Calculated properties

Task: estimate the r²SCAN+rVV10 result for Co3InSn2(10-10) surface in P6/mmm.
Answer: E_vac − E_F 4.5 eV

Task: estimate the r²SCAN+rVV10 result for chalcopyrite CuAlSe2.
Answer: α_V/3 at 300 K (r2SCAN, full QHA) 8.0 ×10⁻⁶ K⁻¹, fraction of the positive contribution to thermal expansion canceled by modes with negative Grüneisen parameters at 300 K (r2SCAN) 14 %, r2SCAN linear thermal expansion coefficient (LTEC) along the direction of maximum expansion at 300 K 9.2 ×10⁻⁶ K⁻¹, minimum principal CTE α_min at 300 K (r2SCAN) 4.8 ×10⁻⁶ K⁻¹ and lowest axial thermal expansion coefficient α_min at 300 K from r²SCAN with a dispersion correction 4.8 ×10⁻⁶ K⁻¹